Crystal & Case & Theory & Remark & Result \\
\hline
NH3 attack on a SiF3-OSi(OH)3 cluster representing SiO2 with Si–O bond rupture in aqueous medium & microsolvated by 3 extra waters, 1 mol/L etchant, associative route & r²SCAN-D4/SMD//B3LYP-D4 & this method missed its lab check & Gibbs energy barrier at 25 °C (largest rise from the reactants or any minimum reached first, even off the path) 73.2 kJ/mol; log10 of the Eyring rate per bond in s⁻¹ (25 °C, 1 mol/L of etchant) 0.0 \\
H3PO4-induced Zr–N bond rupture in the oxidized zirconium nitride surface model Zr(OH)3-NHZr(OH)3 under aqueous conditions & 3 additional explicit H₂O, etchant at 1 mol L⁻¹, path starting with binding of the new group at the metal center & ωB97M-V/SMD//B3LYP-D4 & this method missed its lab check; rough, as its top isn't a saddle; the metal has fewer neighbors than in many solids, so may react far more easily than its film; the metal may hold too few waters; ωB97M-V's barriers on metals are below measured ones; forms with a further bridge, which can be much lower, were left out & Gibbs energy barrier at 25 °C (largest rise from the reactants or any minimum reached first) 62.0 kJ/mol; log10 of the Eyring rate per bond in s⁻¹ (25 °C, 1 mol/L of etchant) 1.9 \\
the aqueous cleavage of the Si-O bond of Si(OH)2F-OH by HF2⁻ & 3 further explicit waters, etchant at 1 mol/L, associative path & r²SCAN-D4/SMD//B3LYP-D4 & this method missed its lab check & Gibbs energy barrier at 25 °C (largest rise from the reactants or any minimum reached first) 27.6 kJ/mol; log10 of the Eyring rate per bond in s⁻¹ (25 °C, 1 mol/L of etchant) 8.0 \\
H3PO4 attack on a Ga(OH)2(H2O)-OGa(OH)2(H2O) cluster representing Ga2O3 with Ga–O bond rupture in aqueous medium & 3 additional explicit water molecules, 1 M etchant, alternative to the lowest pathway found, incoming group binds to the metal first & PBE0-D3(BJ)/SMD//B3LYP-D4 & this method missed its lab check; the metal has fewer neighbors than in many solids, so may react far more easily than its film; the metal may hold too few waters; ωB97M-V's barriers on metals are below measured ones; forms with a further bridge, which can be much lower, were left out & Gibbs energy barrier at 25 °C (largest rise from the reactants or any minimum reached first) 27.9 kJ/mol \\
Si(SiH3)3-SiH3 + HO2⁻ reaction in water (Si–Si bond oxidation, silicon cluster model) & 3 additional explicit water molecules, 1 M etchant, stepwise oxidation & r²SCAN-D4/SMD//B3LYP-D4 & this method missed its lab check & Gibbs energy barrier at 25 °C (largest rise from the reactants or any minimum reached first) 40.6 kJ/mol; log10 of the Eyring rate per bond in s⁻¹ (25 °C, 1 mol/L of etchant) 5.7 \\
HF attack on a GeH(SiH3)(OH)-SiH3 cluster representing SiGe with Ge–Si bond rupture in aqueous medium & microsolvated by 3 extra waters, 1 mol/L etchant, associative route & r²SCAN-D4/SMD//B3LYP-D4 & this method missed its lab check; ωB97M-V's barriers for Ge and SiGe are far above those from measured etch rates & Gibbs energy barrier at 25 °C (largest rise from the reactants or any minimum reached first) 148.8 kJ/mol; log10 of the Eyring rate per bond in s⁻¹ (25 °C, 1 mol/L of etchant) -13.3 \\
acid hydrolysis of the Si-N bond in the silicon oxynitride cluster model Si(NHSiH3)(OSiH3)(OH)-NHSiH3 by aqueous H3O⁺ & 3 extra explicit H2O, [etchant] = 1 M, associative alternative to the lowest pathway found & LC-ωPBE-D3(BJ)/SMD//B3LYP-D4 & this method missed its lab check; ωB97M-V's Si-N barriers are far below those from measured etch rates & Gibbs energy barrier at 25 °C (largest rise from the reactants or any minimum reached first) 51.1 kJ/mol \\
the aqueous cleavage of the Si-F bond of Si(OH)3-F by H3PO4 & 3 further explicit waters, etchant at 1 mol/L, an alternative to the lowest path found, associative path & LC-ωPBE-D3(BJ)/SMD//B3LYP-D4 & this method missed its lab check & Gibbs energy barrier at 25 °C (largest rise from the reactants or any minimum reached first) 74.7 kJ/mol \\
oxidation of the Ge–Si bond in the SiGe cluster model GeHF2-SiH3 by HO2⁻ in water & 3 additional explicit water molecules, 1 M etchant, stepwise oxidation & PBE0-D3(BJ)/SMD//B3LYP-D4 & this method missed its lab check; ωB97M-V's barriers for Ge and SiGe are far above those from measured etch rates & Gibbs energy barrier at 25 °C (largest rise from the reactants or any minimum reached first, even off the path) 55.1 kJ/mol; log10 of the Eyring rate per bond in s⁻¹ (25 °C, 1 mol/L of etchant) 3.1 \\
aqueous cleavage of the Si-O bond of Si((CH2)3NH2)(OH)2-OSiH3 (a cluster model of a low-k film or a silane's monolayer) by water & model with 3 extra explicit waters, reacting associatively in pure water & r²SCAN-D4/SMD//B3LYP-D4 & this method missed its lab check & Gibbs energy barrier at 25 °C (largest rise from the reactants or any minimum reached first) 64.1 kJ/mol; log10 of the Eyring rate per bond in s⁻¹ (25 °C, in pure water) 1.6 \\
the aqueous cleavage of the In-O bond of In(OH)2(H2O)-OIn(OH)2(H2O) (a cluster model of In2O3) by H2PO4⁻ & 3 further explicit waters, etchant at 1 mol/L, a path on which the metal first binds the new group & r²SCAN-D4/SMD//B3LYP-D4 & this method missed its lab check; the metal has fewer neighbors than in many solids, so may react far more easily than its film; the metal may hold too few waters; ωB97M-V's barriers on metals are below measured ones; forms with a further bridge, which can be much lower, were left out & Gibbs energy barrier at 25 °C (largest rise from the reactants or any minimum reached first) 45.9 kJ/mol; log10 of the Eyring rate per bond in s⁻¹ (25 °C, 1 mol/L of etchant) 4.7 \\
aqueous cleavage of the Si-O bond of Si(OH)-O at a bridgehead of the cage Si(OSiH2O)3SiH (a cluster model of SiO2) by HF with H3O⁺ & 3 extra explicit H2O, [preassociated etchant] = 1 M, associative alternative to the lowest-energy path found & ωB97M-V/SMD//B3LYP-D4 & this method missed its lab check & Gibbs energy barrier at 25 °C (largest rise from the reactants or any minimum reached first) 77.5 kJ/mol \\